Task: estimate the r2SCAN+rVV10 result for the added Ir atom (originally bonded to 3 Ir) carrying 2 acac on Ir(111) with one atom added on the surface (cell area 1.59 nm²).
Answer: Bader charge of the Ir atom 0.57 e, total Bader charge of the ligands -1.05 e, outward displacement of the Ir atom 0.00 Å, length of the Ir atom's shortest bond to the surface 2.45 Å and number of the Ir atom's remaining bonds to the surface 3